Calculated properties

Within r2SCAN meta-GGA, Y2IrB6 (space group Pbam) is found to have a plasma energy ħω_p of 2.47 eV, a Fermi velocity v_F (rms) of 3.04 ×10⁵ m/s, a bulk resistivity × electron mean free path of 28.1 ×10⁻¹⁶ Ω m², a minimum plasma frequency of 1.90 eV, a maximum plasma frequency of 2.99 eV and an electrical resistivity times electron mean free path (ρ·λ) for transport along the best axis of 20.6 ×10⁻¹⁶ Ω m².